Computed values

With PBE0-D3(BJ), we obtain for the gas-phase reaction WCl5(SMe) → WCl5 + SMe a d(W-S) to the leaving ligand in the reactant of 2.333 angstrom, a total Wiberg-Mayer bond order to the dissociating ligand of 1.14, a relaxed force constant of the dissociating bond of 197 N/m, a QTAIM charge of the leaving ligand in the reactant of -0.17 e and an unrelaxed electronic dissociation energy of 249 kJ/mol.